DFT results

bare Mo(110) versus amorphous Si3N4 with 4.3 NH2 and 4.3 NH per nm², initial uptake of MoCl5 after the inhibitor 3-hexyne (100 Pa; a layer with a one-molecule gap in each cell wherever it stays), precursor pressure of 10 Pa by transition-state theory on optB88-vdW//r²SCAN+rVV10 (no better than guessing on published processes) (remark: r2SCAN+rVV10 missed its lab check on sticking probabilities; first steps on ideal surfaces, not a film's selectivity; one patch of a glass that a learned potential made; the slab has a lower form; this approach missed its lab check on selectivity; uptake on Mo(110) may be too high; uptake on Si3N4 may be too high) → log10 of the relative uptake rate on Mo(110) versus Si3N4 at 250 °C 0.0, log10 of the relative uptake rate on Mo(110) versus Si3N4 at 400 °C 0.0, log10 of the relative uptake rate on Mo(110) versus Si3N4 at 550 °C 0.4